Calculated properties

reaction AlI* + H* → Al* + HI* on Al/Cu-terminated η2-CuAl(001) (axes b < c < a) | optB88-vdW//rev-vdW-DF2 (remark: this method puts whole depositions too far uphill) | reaction energy for separately adsorbed reactants and products: 1.66 eV
bare Rh(111), reaction WF5* → WF4* + F* (further dissociation; following WF6 → WF5* + F*; the grafted W is bonded to three Rh of the surface), 0.99 nm² cell | rev-vdW-DF2//r²SCAN+rVV10 (remark: not checked against measurements; its electronic state is in doubt; r2SCAN+rVV10's magnetism here may be an artefact) | ΔE_rxn: 0.13 eV
the reaction CH3CHCH2* → CH2CHCH2* + H* on Ir(100) | optB88-vdW//rev-vdW-DF2 (remark: not checked against measurements) | reaction energy for separately adsorbed reactants and products: -0.48 eV
reaction Ti(NH3)CpCl* → Ti(NH2)CpCl* + H* on N/Ti-terminated TiN(100) | r²SCAN+rVV10//rev-vdW-DF2 (remark: this method puts whole depositions too far uphill) | reaction energy for separately adsorbed reactants and products: -0.72 eV
reaction O2* → 2 O* on Si/Ti-terminated C54-TiSi2(131) (axes a < b < c) | RPBE//rev-vdW-DF2 (remark: not checked against measurements) | reaction energy for separately adsorbed reactants and products: -5.19 eV
CH₂N* → CH₂* + N* on the Al-terminated D0₂₃ ZrAl₃(110) surface | optB88-vdW//rev-vdW-DF2 (remark: not checked against measurements) | reaction energy for separately adsorbed reactants and products: -0.73 eV
*HCHO → *HCO + *H on Ru(0001) predosed with fluorine to 11.8 atoms nm⁻², 1.02 nm² surface supercell | optB88-vdW//rev-vdW-DF2 (remark: not checked against measurements) | reaction energy for separately adsorbed reactants and products: 1.03 eV
reaction Ni(CH3N(CH3)CH2C(CH3)O)(dmap)* → Ni(dmap)* + CH3N(CH3)CH2C(CH3)O* on Al-terminated NiAl(100), dmap: 1-dimethylamino-2-propoxide | RPBE//rev-vdW-DF2 (remark: this method puts whole depositions too far uphill; close to its periodic image, so may depend on the cell's size) | reaction energy for separately adsorbed reactants and products: -1.39 eV
surface reaction Hf(N(CH₃)₂)3(NH₃)* → Hf(N(CH₃)₂)3* + NH₃* on HfN(100) with mixed Hf/N termination | RPBE//rev-vdW-DF2 (remark: this method puts whole depositions too far uphill) | reaction energy for separately adsorbed reactants and products: -1.00 eV
SiI₄(ads) → SiI₃(ads) + I(ads) on Si-terminated Mo₅Si₃(110) | r²SCAN+rVV10//rev-vdW-DF2 (remark: not checked against measurements) | reaction energy for separately adsorbed reactants and products: -0.50 eV
H-passivated Ge(111), one H per top Ge, reaction Ge-H* + Ti(NMe2)4 → Ge-Ti(NMe2)3* + HNMe2 (ligand exchange on a hydrogen-ended surface), surface cell area 1.25 nm² | r²SCAN+rVV10 (remark: not checked against measurements) | energy change on going from the separated reactants to the separated products: -0.33 eV